Simulation summary

## [Ce(O2)(H2O)7]2+ in water, distorted tricapped trigonal prismatic, singlet, ligand bound by 2 O; ligand, in any protonation state: peroxide
ωB97M-V/SMD//B3LYP-D4 with no outer waters results
minimum WBI(Ce–O, ligand): 1.03
maximum Ce–O_ligand Wiberg bond order: 1.06
lowest Ce–O(H2O) WBI: 0.29
Ce–H₂O Wiberg bond order (highest value): 0.35